We ran revPBE on ordered Cs₀.₅Rb₀.₅H₂PO₄ (Pm) and found that its electron band mass is 0.51 m₀.
When a neutral interstitial hydrogen atom in InGa₂P₃ (I-4m2) (supercell size: 30 atoms) is calculated with LDA (remark: doubtful: the moment doesn't fit the electron count, so bands are partly filled on this k-mesh), the M_tot per cell is 0.517 μB and the maximum spin magnetic moment on a single atom is 0.150 μB.